DFT results

InScS₂ (P6₃/mmc, No. 194), biaxially strained by -1.5% in the (0001) plane | DFT (r2SCAN) | energy relative to the unstrained cell 3.637 meV/atom | mean in-plane stress, positive in tension -1.767 GPa
B3 BeTe, uniaxial [001] strain of -0.75% | GFN1-xTB (tight binding) | energy relative to the unstrained cell 0.395 meV/atom | uniaxial stress, positive in tension -0.795 GPa
MgO₂ (Pa3̄, No. 205), biaxially strained by -3% in the (001) plane | PET-OMat-S (machine-learned potential) | energy relative to the unstrained cell 13.35 meV/atom | mean in-plane stress, positive in tension -7.853 GPa
ZrS₂ (P6₃mc, No. 186), biaxially strained by -4.5% in the (0001) plane | DFT-LDA | energy relative to the unstrained cell 51.56 meV/atom | mean in-plane stress, positive in tension -9.322 GPa
WO2Cl2 (Pmc21), -3% biaxial strain in the (100) plane | rVV10 | energy relative to the unstrained cell 23.67 meV/atom | mean in-plane stress, positive in tension -6.027 GPa
α-PbO2-type GeO₂, biaxially strained by -1.5% in the (001) plane | LAK | energy relative to the unstrained cell 7.394 meV/atom | mean in-plane stress, positive in tension -7.590 GPa
SnCd₂Cs₂Te₄ (C2/m, No. 12), uniaxial [100] strain of -2% | DFT (PBEsol) | energy relative to the unstrained cell 1.729 meV/atom | uniaxial stress, positive in tension -0.758 GPa
Al₅P₂As₂Bi (R3m, No. 160), biaxially strained by -1.5% in the (0001) plane | PET-OMAD-S (machine-learned potential) | energy relative to the unstrained cell 4.609 meV/atom | mean in-plane stress, positive in tension -2.154 GPa
wurtz-stannite CdAg₂SiS₄, +1.6% equibiaxial strain in (010), other strain components zero | r2SCAN+D4 | energy relative to the unstrained cell 4.663 meV/atom | mean in-plane stress, positive in tension 2.072 GPa
Sc₂PBi (P6₃/mmc, No. 194), +1.5% equibiaxial strain in (112̄0), other strain components zero | PET-OMAD-S (machine-learned potential) | energy relative to the unstrained cell 5.431 meV/atom | mean in-plane stress, positive in tension 2.584 GPa
ZnMg₅S₂Te₄ (P3m1, No. 156), biaxially strained by +2.4% in the (0001) plane | AM05 | energy relative to the unstrained cell 7.652 meV/atom | mean in-plane stress, positive in tension 1.684 GPa
zincblende InP (F4̄3m, No. 216), uniaxial [110] strain of +0.8% | r2SCAN+D3(BJ)-ATM | energy relative to the unstrained cell 0.469 meV/atom | uniaxial stress, positive in tension 0.734 GPa